First-principles data

We ran r2SCAN+rVV10 on Pt₂CoTi₂Si₄ [P3̄m1, #164] and found that its calculated band gap Eg is 0.00 eV.